## Fe-Pt-Ni compound FePt4Ni3 (I4/mmm), (100) facet, film thickness 9.5 Å
GGA-PBEsol results
calculated band gap Eg: 0.00 eV

## V-Mo compound V4Mo, (0001) slab, approximately 9 Å thick, {111} in cubic notation
HSE06 hybrid DFT results
calculated band gap Eg: 0.00 eV